Simulation summary

Within ωB97M-V without VV10//ωB97X-D3(BJ), gaseous SiClI (name: chloroiodosilylene) (remark: not checked against measurements) is found to have a mean static electronic polarisability of 12.0 Å3.
The step running along the [010] direction on the (100) facet of iridium (space group Fm-3m, No. 225) (obtained from the unreconstructed stepped (301) surface with single-layer steps and 5.8 Å terraces) was studied in GGA-PBEsol (remark: such dipoles came out smaller than the few measured ones), where its step dipole moment per repeat unit (positive when it reduces the work function) equals 0.276 D.
Within PBE0-D3(BJ)//ωB97X-D3(BJ), the gas-phase dissociative ionization e⁻ + SnMe2(iPr) → SnMe2⁺ + iPr + 2 e⁻ (remark: not checked against measurements) is found to have a 0 K thermochemical limit for the reaction of 8.88 eV.
an O vacancy with added N near the interface of amorphous Al2O3 on amorphous InGaZnO4 (2.5 Å into the amorphous InGaZnO4 from interface 2) was studied in HSE (remark: one site in one model; a nearby site is lower; a lower state of another sort isn't counted; a lower structure may be missing; includes a wider rearrangement of the stack; not checked against measurements), where its binding energy of N relative to a free N atom (positive if bound), charge state +2 before and after binding equals 4.08 eV.
Within RPBE, LaNi<sub>2</sub>Si (space group R-3m, No. 166) (remark: not checked against measurements) is found to have a Fermi surface area (both spin channels included) of 26.4 Å⁻², an average Fermi velocity of 5.41 ×10⁵ m/s and a density of states at the Fermi level of 0.663 states/(eV atom).
an O dangling bond (backed by two Hf) near the interface of amorphous HfO2 on monolayer WSe2 (1.5 Å into the amorphous HfO2 from interface 1, total charge 0, reaction: O-H + H′2 → O-H′ + HH′) was studied in HISS (remark: one path at one site in one model; not checked against measurements), where its IS energy vs. isolated neutral passivated site + H<sub>2</sub>(g) equals 0.00 eV, its transition-state energy relative to the isolated neutral passivated site and gas-phase H<sub>2</sub> equals 2.07 eV and its energy of the final state with respect to the neutral passivated site alone and a free H<sub>2</sub> molecule equals 0.08 eV.
Within r2SCAN (VASP), In on B's site at the coherent twin boundary on (111) in BAs (space group F-43m) (a rotation twin, charge 0) is found to have a relaxation volume Ω<sub>rel</sub> in the bulk-like region distant from the fault of 24.1 Å3.
the gas-phase addition WO2Cl2 + HI → WO(OH)Cl2I was studied in CCSD(T)//ωB97X-D3(BJ) (remark: not checked against measurements), where its ΔH<sub>rxn</sub> at 298 K equals -19.3 kJ mol⁻¹.
Si-site Pd (PdSi) in alpha-silicon nitride (space group P31c, No. 159) (Wyckoff 6c, CN = 4 (N), d<sub>avg</sub> = 1.74 Å, μ<sub>i</sub> = μ<sub>i</sub>(elemental phase)) was studied in r2SCAN with HSE06 band edges (remark: not checked against measurements), where its E<sub>form</sub> (E<sub>F</sub> at midgap) equals 7.67 eV and its equilibrium charge state for a mid-gap Fermi level equals -1 e.
Within ωB97M-V//ωB97X-D3(BJ), the gas-phase reaction Co(SiCl<sub>3</sub>)(CO)<sub>3</sub>⁻ → Co(SiCl<sub>3</sub>)(CO)<sub>2</sub>⁻ + CO (remark: not checked against measurements; the double hybrid and the other functionals disagree) is found to have a fragmentation energy at 0 K of 1.37 eV.
Within r2SCAN+rVV10, a single Mo adatom on one layer of pseudomorphic Ag on Pt(111) (remark: this method missed its lab check on metal adatoms; the slab's magnetism may be an artefact; the added element's arrangement is assumed) is found to have an adsorption energy relative to the free atom (negative = bound) of -2.194 eV.
Al-site Fe (FeAl) in alpha-alumina (space group R-3c, No. 167) (charge -2, spin 3/2, about C3 symmetry, nucleus: Al with 6 O at 1.89 to 1.93 Å, 2.77 Å from the atom with the most spin) was studied in DD-PBE0 on HSE06 geometries (remark: the isotropic part lacks core polarization), where its isotropic ²⁷Al HFCC equals -0.85 MHz and its ²⁷Al anisotropic hyperfine constant b (A∥ = a + 2b) equals 0.91 MHz.
One H2 molecule in sp²-bonded amorphous BN (most favorable site in one cell, center to nearest glass atom 3.05 Å before insertion, shortest contact after insertion 2.97 Å for H–B) was studied in r2SCAN+rVV10 (remark: not checked against measurements; the glass is a bond-switching model; for the intact gas, which may also react with the glass), where its dissolution energy (referenced to the free gas, negative if favorable) equals -0.16 eV and its ZPE correction to the solution energy equals 0.05 eV.
the gas-phase reaction CH3CH2CHCH2 → CH2CHCH2 + CH3 was studied in RPBE//PBE0-D3(BJ), where its enthalpy of reaction at 298 K equals 268.7 kJ mol⁻¹.
the bond-cleaving attack of F⁻ in water on the Ge–N bond of Ge(OH)<sub>3</sub>-NH<sub>2</sub> (a model cluster for an oxidized Ge nitride surface) (microsolvated by 3 extra waters, 1 mol/L etchant, associative route) was studied in ωB97M-V/SMD//B3LYP-D4 (remark: this method missed its lab check), where its E<sub>elec</sub>(RC) rel. to isolated reactants equals -60.8 kJ mol⁻¹, its ΔE‡_el (separated reactants → TS1, Ge-F bond formation) equals -46.5 kJ mol⁻¹, its electronic energy of INT1 (adduct) relative to the isolated reactants equals -68.9 kJ mol⁻¹, its electronic energy of the hydrogen-transfer transition state (TS2) referenced to the infinitely separated reactants equals -34.4 kJ mol⁻¹, its electronic energy of the adduct intermediate IM2 with respect to the separated reactants equals -49.0 kJ mol⁻¹ and its third-step (H transfer) transition-state electronic energy relative to the reactants at infinite separation equals -40.4 kJ mol⁻¹.
O-site N (NO) in monoclinic gallium oxide (charge +2, spin 1/2, on the O site with 3 Ga at a mean 1.91 Å, about C1 symmetry, nucleus: Ga with 5 O at 1.92 to 2.09 Å and 1 N at 2.10 Å, 2.1 Å from the atom with the most spin) was studied in HSE (remark: the isotropic part lacks core polarization), where its A<sub>iso</sub>(⁶⁹Ga) equals -54.8 MHz and its axial hyperfine coupling constant b of ⁶⁹Ga (with A∥ = a + 2b) equals 1.90 MHz.
Within rev-vdW-DF2, CCCC(a) → CCC(a) + C(a), NbSi<sub>2</sub>(10-12), Si termination (remark: this method missed its lab check; the surface itself rearranges) is found to have a forward barrier E<sub>a</sub>,fwd, referenced to the adsorbed reactant of 1.54 eV.
the intermediate in the aqueous cleavage of the Si-Br bond of SiH3-Br by acid hydrolysis with H3O⁺ (3 further explicit waters, etchant at 1 mol/L, associative path; at this point: adduct) was studied in B3LYP-D4/C-PCM, where its Si–Br(leaving group) distance equals 2.550 Å, its new-bond length d(Si–O) equals 1.975 Å and its angle θ between the newly formed bond and the bond to the leaving group (LG) equals 176 °.
Within ωB97M-V//ωB97X-D3(BJ), the gas-phase dissociation B(vinyl)2⁻ → B(vinyl) + C2H3⁻ (remark: not checked against measurements) is found to have a fragmentation energy at 0 K of 3.86 eV.
Interstitial C in TiAl3 (space group I4/mmm) (under 1 bar each of CH4 and H2, if no compound forms) was studied in r2SCAN+rVV10 on rescaled r2SCAN geometries (remark: not checked against measurements; beyond the dilute limit, so only a formal value), where its log₁₀ solubility of C (C/host atomic ratio) at 800 °C equals -0.5.
Within scalar-relativistic MP2, an isolated pair of neutral Al and Fe atoms (lowest electronic state found, relative to the separate atoms) (remark: not checked against measurements; far from CCSD(T), as second order isn't enough) is found to have an interaction energy at a separation of 1.4 Å of 7.309 eV.
hcp Zr (11-24)[1-100] symmetric tilt boundary was studied in PBEsol + Landauer transport (remark: the same calculation in r2SCAN missed its lab check; a lower structure may exist; may depend on the cell's size; the boundary changed form in its last relaxation), where its specific resistance equals 4.69 fΩ m², its mean electron reflectance equals 73.7 % and its ballistic Landauer conductance per unit area equals 0.1569 ×10¹⁵ S/m².
Within optB88-vdW//rev-vdW-DF2, the decomposition of surface-bound N<sub>2</sub> to 2 surface-bound nitrogen atoms on Ru(0001) already carrying 11.8 O per nm² (in-plane cell area 1.02 nm²) (remark: not checked against measurements) is found to have a ΔE of reaction with adsorbates at infinite separation of 0.83 eV.
Within r2SCAN with semicore states, an In atom (bonded to 5 O at 2.02 to 2.40 Å) in amorphous mixed oxide of indium, gallium and zinc in the atomic proportions 2:1:1 (pristine, quenched model 7) (remark: such values missed their lab check, which had only other elements; a learned potential made the glass) is found to have a C_Q(¹¹⁵In) of -365 MHz.
hexagonal PtPb was studied in r2SCAN+SOC + Boltzmann transport (remark: the same calculation in r2SCAN missed its lab check), where its ρ<sub>ph</sub> along the a axis at 295 K equals 17.2 μΩ cm, its electrical resistivity due to phonon scattering at 295 K, current along c equals 37.1 μΩ cm and its directionally averaged electron-phonon resistivity at 295 K equals 20.9 μΩ cm.
Within transition-state theory with Eckart tunneling on r2SCAN-D4//ωB97X-D3(BJ), the gas-phase silylation ScBr3 + Si2H6 → Sc(SiH3)Br2 + SiH3Br (remark: not checked against measurements) is found to have a log10 of the high-pressure-limit rate constant (cm³ molecule⁻¹ s⁻¹) at 100 °C of -28.7, a log10 of the high-pressure-limit rate constant (cm³ molecule⁻¹ s⁻¹) at 200 °C of -24.8, a log10 of the high-pressure-limit rate constant (cm³ molecule⁻¹ s⁻¹) at 300 °C of -22.8 and a log10 of the high-pressure-limit rate constant (cm³ molecule⁻¹ s⁻¹) at 400 °C of -21.4.
the Mo(OAc) + OAc dissociation channel of the isolated Mo(OAc)<sub>2</sub> molecule was studied in B2GP-PLYP-D3(BJ)//ωB97X-D3(BJ) (remark: not checked against measurements), where its bond dissociation energy (BDE) at 0 K equals 5.54 eV.
Within RPBE//r2SCAN+rVV10, the reaction H* + H* → H2(g) (recombinative desorption) at neighbouring atoms of two dimers in one row (Ge-H and Ge-H) on otherwise clean Si0.5Ge0.5(001)-2×1, strained to the lattice of Si (−2.0%) (2.36 nm² cell) (remark: not checked against measurements; a state with two lone dangling bonds may have a lower, spin-polarized form; one random arrangement of the alloy) is found to have a ΔE<sub>rxn</sub> (separated products) of 0.47 eV, a ΔE(ads. products), pre-desorption reaction energy of 0.50 eV and an energy cost of desorbing the gaseous product from the surface of -0.03 eV.
Within HSE, Hf-site Al (AlHf) in ordered Hf<sub>0.5</sub>Zr<sub>0.5</sub>O<sub>2</sub> (space group Pc, No. 7) (polar orthorhombic phase, Hf and Zr in alternate (001) planes, charge 0, spin 1/2, about C1 symmetry, nucleus: Al with 6 O at 1.90 to 2.00 Å, part of the defect, 1.97 Å from the atom with the most spin) (remark: a lower, rearranged state exists; the isotropic part lacks core polarization) is found to have an isotropic ²⁷Al HFCC of -24.8 MHz and a ²⁷Al anisotropic hyperfine constant b (A∥ = a + 2b) of 0.94 MHz.
Tetrakis(dimethylamido)zirconium adsorbed on a full inhibitor layer of acetylacetone (enol) (bound by Hacac → C5H7O2* + ½ H2; 3.4 per nm²), less one molecule per cell, on pristine (100) surface of TiN (A = 1.78 nm² per cell) was studied in rev-vdW-DF2//r2SCAN+rVV10 (remark: not checked against measurements), where its E<sub>ads</sub> of the molecule (negative = bound) equals -0.48 eV.
Within HSE06 on r2SCAN geometries, an O atom (bonded to 1 In and 3 Zn; 3.94 Å from the defect) at an O vacancy holding one H (charge +1; as H on metal; the missing O was bonded to 1 Ga and 2 Zn; nearest metals Zn at 2.1 Å, Ga at 2.2 Å, Zn at 2.5 Å, Zn at 3.3 Å and Ga at 3.8 Å) in amorphous InGaZnO4 of low density (5.53 g/cm³) (remark: such values missed their lab check; a learned potential made the glass; includes a lasting rearrangement of the glass) is found to have an oxygen-17 quadrupolar coupling C_Q of 1.80 MHz.
Within r2SCAN+rVV10, initially bare MgO(100), after replacing 11.4 O per nm² by 2 F each (1.41 nm² cell) (remark: a rebuilt layer, which a real surface needn't reach; from a provisional projection; the slab may be too thin) is found to have a back-bond strength as mean ICOHP before modification, Mg–O bonds that stay intact at surface Mg bonding to 2 added F of -1.42 eV and a mean ICOHP of the intact Mg–O back bonds after modification, for surface Mg bonded to 2 added F of -1.49 eV.